{"formula": "SnSi4CGe4", "sg": "P1", "xc": "DFT-HSE06", "remark": "doubtful: it includes the strain energy of another functional's geometry", "ΔE_mix vs. I-4 Si5CGe4 and I-4 Sn5CGe4 [meV atom⁻¹]": 10.00}